Calculated properties

| crystal | symmetry | system | experiment | functional | remark | result |
|---|---|---|---|---|---|---|
| HgScAu | P-62m | - | - | DFT (PBEsol) | - | density of states N(E) averaged over approximately E_F ± 0.2 eV 0.655 states/eV per atom |
| PbLa2O4 | Fd-3m, cubic | - | - | MACE-MPA-0 (machine-learned potential) | - | Hill-averaged shear modulus G_H 17.81 GPa; polycrystalline Young's modulus (Hill) 49.29 GPa; elastic stiffness constant C11 92.87 GPa; elastic stiffness constant C12 59.79 GPa; elastic stiffness constant C44 18.71 GPa; Voigt-Reuss-Hill Poisson ratio ν_VRH 0.384 |
| beta-NaC2N3 | - | - | - | r2SCAN meta-GGA | - | crystallographic density D_x 1.821 g/cm³; average nearest-neighbor distance 1.383 Å; a-axis lattice constant 16.55 Å; b 3.734 Å; unit-cell edge length c 5.256 Å; mean distance between the sodium site and the 2 closest atoms 2.355 Å |
| HgCoC4N4Se4 | I-4, tetragonal | - | - | HSE06 hybrid DFT | doubtful: it includes the strain energy of another functional's geometry | formation energy 0.19 eV atom⁻¹ |
| Ba3ZnAs2O | P4/mmm, tetragonal | - | - | SevenNet-l3i5 (machine-learned potential) | - | volume 33.8 Å3/atom |
| InGaCdO4 | R3m, rhombohedral | - | - | MS2 | - | electron band mass 0.16 m0 |
| Cu2CdSnTe4 | I-42m, tetragonal | -1.2% biaxial strain in the (110) plane | - | HSE06 hybrid DFT | - | calculated minimum vertical band gap 0.651 eV |
| CsRhS2 | R3m, rhombohedral | - | - | MVS | - | electron band mass 0.57 m0 |
| NaCaCoH6 | F-43m, cubic | - | - | vdW-DF-C09 | - | volume 9.1 Å3/atom |
| Y2S2Se | R-3m, rhombohedral | - | - | rev-vdW-DF2 | without LO-TO splitting | highest-frequency Γ mode without LO–TO splitting 284 cm-1 |
| MoPt2Se3Te3 | P3m1, trigonal | - | - | PET-OMat-S (machine-learned potential) | doubtful: it includes the strain energy of another functional's geometry | formation energy -0.28 eV atom⁻¹ |
| PbBe3S3Se | Pmm2 | - | - | WC | - | reciprocal of the direction-averaged inverse hole effective mass 0.461 m0 |
| MgBeZn4S6 | Cm, monoclinic | - | - | r2SCAN meta-GGA | - | electron band mass 0.25 m0 |
| TaNb2Si3Ge3 | C2, monoclinic | - | - | SevenNet-l3i5 (machine-learned potential) | without LO-TO splitting | highest-frequency Γ mode without LO–TO splitting 358 cm-1 |
| SnNi4S4 | I-42m | - | - | HSE06 hybrid DFT | - | volume 16.3 Å3/atom |
| Ba3Sc2Bi4 | C2/m, monoclinic | +1.5% biaxial strain in the (100) plane | - | r2SCAN meta-GGA | - | volume 40.4 Å3/atom |
| Ti2Fe7 | Fmmm, orthorhombic | - | - | DFT (PBEsol) | - | crystallographic density D_x 7.648 g/cm³; average nearest-neighbor distance 2.340 Å; a-axis lattice constant 4.480 Å; b 8.158 Å; unit-cell edge length c 11.56 Å; average distance from the Fe site to its first coordination shell 2.505 Å |
| AuZn5 | P21/m | -2.25% biaxial strain in the (010) plane, other dimensions held | - | DFT-LDA | - | density of states N(E) averaged over approximately E_F ± 0.4 eV 0.247 states/eV per atom |
| BeCd3Se2Te2 | Pmm2, orthorhombic | - | - | SG4 | - | formation energy -0.39 eV atom⁻¹ |
| Pb4SnS3Se2 | I4/mmm, tetragonal | at 4 GPa | - | B3LYP | - | calculated energy gap 0.79 eV |
| Zn3Sb2 | R-3c, rhombohedral | - | Zn3Sb2 (phase not stated): density = 6.3 g/cm³ | r2SCAN meta-GGA | - | crystallographic density D_x 6.572 g/cm³; average nearest-neighbor distance 2.672 Å; a-axis lattice constant 6.736 Å; unit-cell edge length c 16.96 Å; minimum Zn–neighbor distance d_min 2.672 Å |
| Sn5Ge4Si3 | P3m1 | - | - | r2SCAN meta-GGA | - | a-axis lattice constant 4.211 Å; unit-cell edge length c 21.03 Å; crystallographic density D_x 4.979 g/cm³; average nearest-neighbor distance 2.560 Å |
| Cs3Rb2CuBiSb | R3m, rhombohedral | - | - | HLE17 | - | calculated minimum vertical band gap 1.413 eV |
| KLiNb2S6 | R3, rhombohedral | - | - | DD-r2SCANH | - | calculated minimum vertical band gap 2.192 eV |
| La3Ru2Ge3 | C2/m, monoclinic | - | - | PET-OMat-S (machine-learned potential) | without LO-TO splitting | highest-frequency Γ mode without LO–TO splitting 285 cm-1 |
| HfZr3O8 | P1 | -0.75% biaxial strain in the (001) plane | - | HSE06@PBE | - | calculated minimum vertical band gap 6.110 eV |
| CsPtF6 | R-3m, rhombohedral | - | - | DFT (PBEsol) | - | density of states N(E) averaged over approximately E_F ± 0.2 eV 1.654 states/eV per atom; Hill-averaged shear modulus G_H 5.23 GPa; polycrystalline Young's modulus (Hill) 14.12 GPa; elastic stiffness constant C11 29.39 GPa; elastic stiffness constant C12 12.98 GPa; elastic stiffness constant C13 6.50 GPa |
| Sc2In2C | R-3m, rhombohedral | - | - | DFT (PBEsol) | - | density of states N(E) averaged over approximately E_F ± 0.2 eV 0.584 states/eV per atom |
| Sr2CoAl | R3m, rhombohedral | - | - | N12 | - | volume 30.3 Å3/atom |
| Ru5Ir | Cmmm, orthorhombic | - | - | PET-OMat-S (machine-learned potential) | without LO-TO splitting | highest-frequency Γ mode without LO–TO splitting 228 cm-1 |
| MnTeO3 | P21/c, monoclinic | - | - | DFT (PBEsol) | not the ground state | formation energy -1.18 eV atom⁻¹ |
| ScHfCoZn | P4mm, tetragonal | spins alternating (100) planes | - | DFT (PBEsol) | - | volume 16.3 Å3/atom |